With HSE06, we obtain for Sb_Te (next to 2 Nb and 1 V) in a sheet of Nb3Te8V (12.5% Sb) (remark: not the ground state) a total spin magnetic moment of the cell of 1.961 μ_B and a maximum local spin moment of 2.021 μ_B. With optPBE-vdW, we obtain for neutral H_i in CuRh9Ti2 (P4/mmm) (48-atom cell, from the pure elements) (remark: doubtful: it includes the strain energy of another functional's geometry) a ΔE_f of 0.24 eV.